Be2MgS5Zn2 in R3m (ordering with R3m symmetry, 10% of pairs unlike) was studied in SCAN+rVV10 (remark: doubtful: it includes the strain energy of another functional's geometry), where its relative energy taking the R3m atomic ordering with 20% unlike-species pairs as zero equals -4.004 meV/atom.
Within SG4, ordered Cd0.4Hg0.2Zn0.4Te in R3m (ordering with R3m symmetry, 10% of pairs unlike) (remark: doubtful: it includes the strain energy of another functional's geometry) is found to have a relative energy taking the R3m atomic ordering with 20% unlike-species pairs as zero of -0.226 meV/atom.